Formula & Space group & System & Method & Remark & Result \\
\hline
K2CdSnS4 & I-42m & at 4.5 GPa & DSH & - & theoretical minimum direct energy gap 4.087 eV \\
cubic Rb2SeCl6 & #225 & - & GGA-PBEsol & - & formation energy from the elements -1.23 eV per atom \\
tetragonal SmLa2O4Br & #123 & - & HISS & - & maximum local spin moment 4.960 Bohr magnetons \\
tetragonal intermetallic LaRhAu2 & #139 & - & r²SCAN & - & unit-cell parameter a 4.032 angstrom; c-axis lattice parameter 9.737 angstrom; density 13.34 g/cm^3; average nearest-neighbor distance ⟨dNN⟩ 2.851 angstrom \\
tetragonal intermetallic Sc4HfTiIn6 & #139 & +2.25% biaxial strain parallel to (001) & LDA+SOC & - & magnetization M 0.00 μB/atom \\
monoclinic Sn3Pb3S2Se4 & #5 & - & GGA-PBEsol & without LO-TO splitting & highest Γ-point phonon frequency 200 1/cm \\
orthorhombic titanium hafnium boride (TiHfB2) & #38 & - & GGA-PBEsol & - & electron-phonon resistivity at 300 K 19.2 μΩ-cm \\
hexagonal germanium carbide & #187 & - & PET-OMat-S (machine-learned potential) & - & energy difference ΔE with respect to the R3m phase 1199 meV/atom \\
orthorhombic intermetallic Ti4PdAg & #65 & - & EAM (force field) & doubtful: it relaxed to a cell whose proportions differ from the given one's by over 8% & mean atomic volume 17.5 Å³ per atom \\
tetragonal zirconium vanadium boride (ZrV2B2) & #139 & - & PBEsol+DMFT & - & largest persistent d-electron local moment in the paramagnet 0.116 Bohr magnetons; maximum short-time (τ = 0) d-shell moment 1.797 Bohr magnetons; quasiparticle mass renormalisation 1.180 \\
rhombohedral ScAl2CNO & #166 & - & GW (G₀W₀@r²SCAN) & - & theoretical electronic band gap 1.42 eV \\
CuAu-ordered copper indium sulfide & #115 & +1.5% biaxial strain parallel to (110) & SevenNet-l3i5+D3(BJ) (machine-learned potential) & - & softest optical mode frequency at q = 0 (negative if unstable) 59.69 1/cm \\
tetragonal zirconium nitride (Zr4N3) & #139 & - & r²SCAN & - & formation energy from the elements -1.69 eV per atom \\
hexagonal manganese gallium carbide (Mn2GaC) & #194 & same cell size and shape as Mo2GaC & r²SCAN & without LO-TO splitting & highest Γ-point phonon frequency 502 1/cm \\
Na2MgSiSe4 & I-42m & - & MACE-MPA-0 (machine-learned potential) & - & softest optical mode frequency at q = 0 (negative if unstable) 29.51 1/cm \\
orthorhombic silver gold indium telluride (AgAuIn2Te4) & #42 & - & r²SCAN & - & average nearest-neighbor distance around Ag (CN = 3) 2.700 angstrom \\
rhombohedral strontium nickel silicide (SrNi2Si) & #166 & - & HSE & - & softest optical mode frequency at q = 0 (negative if unstable) 77.36 1/cm \\
monoclinic N2S3O & #9 & 2 GPa & HSE06+D3(BJ) & - & theoretical minimum direct energy gap 3.144 eV \\
NaAg3ZrSe4 & P-43m & +2% biaxial strain in the (111) plane & r²SCAN & without LO-TO splitting & highest Γ-point phonon frequency 267 1/cm \\
CaVSb2 & R3m & - & GGA-PBEsol & doubtful: it relaxed to a cell whose proportions differ from the given one's by over 8% & softest optical mode frequency at q = 0 (negative if unstable) 114.7 1/cm \\
D022 vanadium trialuminide & - & -0.5% biaxial strain parallel to (110) & r²SCAN & - & strain perpendicular to the (110) plane 0.121 % \\
tetragonal intermetallic PdPtAl4 & #123 & - & LDA & - & formation energy referenced to the Fm-3m phases of PdAl2 and PtAl2 1.660 meV/atom \\
orthorhombic TaVAsP & #44 & - & GGA-PBEsol & - & bulk modulus B0 190 GPa \\
rhombohedral SrCd3C4N8 & #166 & - & HSE & - & theoretical electronic band gap 3.48 eV \\
monoclinic Al2H5F & #5 & - & PET-OMAD-S (machine-learned potential) & - & transverse elastic wave velocity in the polycrystal 4.821 km s⁻¹; elastic-constant Debye temperature TD 754.9 K \\
monoclinic CsBeBrCl2 & #9 & -1.2% [100] uniaxial strain & r²SCAN & - & maximum first-shell Cs–neighbour separation r_max 3.664 angstrom; average lateral strain 0.156 % \\
half-Heusler NbIrSn & - & -1.6% biaxial strain parallel to (001) & HSE & - & theoretical electronic band gap 1.25 eV \\
tetragonal ZnSc2GeN4 & #82 & same cell size and shape as ZnSc2SnN4 & GGA-PBEsol & - & softest optical mode frequency at q = 0 (negative if unstable) 158.0 1/cm \\
orthorhombic In5P4Sb & #44 & -3.6% biaxial strain parallel to (100) & optB86b-vdW & - & theoretical minimum direct energy gap 0.250 eV \\
Hf3Sb & Pm-3m & - & BEEF-vdW & - & formation energy from the elements -0.23 eV per atom \\
Pb2Sb2O4BrCl & Amm2 & -0.8% uniaxial strain along [001] & r²SCAN & - & strain energy 0.163 meV/atom; stress along the uniaxial loading direction (positive for tension) -0.333 GPa \\
rhombohedral yttrium molybdenum oxide (Y6MoO12) & #148 & applied [11-20]–[1-100] shear of +3% & GGA-PBEsol & without LO-TO splitting & highest Γ-point phonon frequency 749 1/cm \\